Computed values

At the BEEF-vdW on rev-vdW-DF2 geometries level, an ordered monolayer of the thiol C11H24OS (R-SH → RS* + H*, R = 11-hydroxyundecyl, H* on a surface anion) on clean anatase TiO2(101) surface (remark: this kind of calculation missed its lab check; at one density or more, protons moved, so the layer isn't quite the equation's product) shows a packing density with the lowest energy per molecule (out of 2.58, 3.45 and 5.17) of 2.58 molecules/nm².
At the r2SCAN+rVV10 on rev-vdW-DF2 geometries level, an ordered monolayer of the carboxylic acid C12H24O3 (R-COOH → RCOO* + ½ H2, R = 11-hydroxyundecyl) on (110) face of bare tungsten (remark: this kind of calculation missed its lab check; at one density or more, a carboxylate has bent over, and binds through its carbon too) shows a packing density with the lowest energy per molecule (out of 3.54, 4.04 and 4.72) of 3.54 molecules/nm².
At the rev-vdW-DF2 level, an ordered monolayer of the aminosilane C22H49NSi (O-H* + R-SiMe2(NMe2) → O-SiMe2R* + HNMe2, R = octadecyl) on SiO2(0001) (α-quartz, 9.7 geminal SiOH/nm²) (remark: this kind of calculation missed its lab check) shows a packing density with the lowest energy per molecule (out of 1.95, 2.44 and 3.25) of 1.95 molecules/nm².
According to BEEF-vdW on rev-vdW-DF2 geometries, an ordered monolayer of the phosphonic acid C10H6F17O3P (R-PO(OH)2 → RPO3H* + ½ H2, R = 1H,1H,2H,2H-perfluorodecyl) on (111) face of bare silver (remark: this kind of calculation missed its lab check) has a packing density with the lowest energy per molecule (out of 2.32, 2.78 and 3.47) of 2.78 molecules/nm².
According to rev-vdW-DF2, an ordered monolayer of the carboxylic acid C5H10O2 (R-COOH → RCOO* + ½ H2, R = butyl) on (0001) face of bare cobalt (remark: this kind of calculation missed its lab check) has a packing density with the lowest energy per molecule (out of 3.81, 4.76 and 5.44) of 4.76 molecules/nm².
At the optB88-vdW on rev-vdW-DF2 geometries level, an ordered monolayer of the carboxylic acid C12H24O2 (R-COOH → RCOO* + H*, R = undecyl, H* on a surface anion) on clean (-111) surface of monoclinic HfO2 (remark: this kind of calculation missed its lab check) shows a packing density with the lowest energy per molecule (out of 2.29 and 4.58) of 2.29 molecules/nm².
At the r2SCAN+rVV10 on rev-vdW-DF2 geometries level, an ordered monolayer of the carboxylic acid C7H5F9O2 (R-COOH → RCOO* + H*, R = 1H,1H,2H,2H-perfluorohexyl, H* on a surface anion) on unfunctionalized Cu2O(111) (remark: this kind of calculation missed its lab check; a non-stoichiometric surface may be more stable; at one density or more, protons moved, so the layer isn't quite the equation's product; at one density or more, includes a rearrangement of the surface) shows a packing density with the lowest energy per molecule (out of 1.61, 2.15 and 3.23) of 1.61 molecules/nm².
According to BEEF-vdW on rev-vdW-DF2 geometries, an ordered monolayer of the thiol C12H23F3S (R-SH → RS* + ½ H2, R = 12,12,12-trifluorododecyl) on (111) face of bare copper (remark: this kind of calculation missed its lab check; without the metal adatoms that real thiolates bind) has a packing density with the lowest energy per molecule (out of 3.04, 3.64 and 4.55) of 4.55 molecules/nm².
At the BEEF-vdW on rev-vdW-DF2 geometries level, an ordered monolayer of the carboxylic acid C19H38O2 (R-COOH → RCOO* + H*, R = octadecyl, H* on a surface anion) on clean (001) surface of monoclinic WO3 (remark: this kind of calculation missed its lab check; at one density or more, protons moved, so the layer isn't quite the equation's product) shows a packing density with the lowest energy per molecule (out of 1.84 and 3.69) of 3.69 molecules/nm².
According to BEEF-vdW on rev-vdW-DF2 geometries, an ordered monolayer of the phosphonic acid C10H6F17O3P (R-PO(OH)2 → RPO3H* + H*, R = 1H,1H,2H,2H-perfluorodecyl, H* on a surface anion) on clean (-111) surface of monoclinic ZrO2 (remark: this kind of calculation missed its lab check; at one density or more, protons moved, so the layer isn't quite the equation's product) has a packing density with the lowest energy per molecule (out of 2.25 and 3.38) of 2.25 molecules/nm².
At the r2SCAN+rVV10 on rev-vdW-DF2 geometries level, an ordered monolayer of the carboxylic acid C11H5F17O2 (R-COOH → RCOO* + ½ H2, R = 1H,1H,2H,2H-perfluorodecyl) on (110) face of bare molybdenum (remark: this kind of calculation missed its lab check; at one density or more, a carboxylate has bent over, and binds through its carbon too) shows a packing density with the lowest energy per molecule (out of 2.38, 2.86 and 3.58) of 2.38 molecules/nm².
At the optB88-vdW on rev-vdW-DF2 geometries level, an ordered monolayer of the phosphonic acid C4H11O3P (R-PO(OH)2 → RPO3H* + ½ H2, R = butyl) on unfunctionalized TiN(100) (remark: this kind of calculation missed its lab check) shows a packing density with the lowest energy per molecule (out of 3.2, 3.74 and 4.48) of 4.48 molecules/nm².